Calculations on Al2TeSSe in Cc, no. 9 with GGA-PBEsol yield a transverse wave speed c$_T$ in a polycrystalline solid of 2.072 km s⁻¹ and a Debye temperature Θ$_D$ from the average sound velocity of 225.4 K.

With HSE, we obtain for LuGaO$_3$ in Imma (lattice parameters set to LuAlO$_3$ values) a theoretical energy gap of 6.20 eV.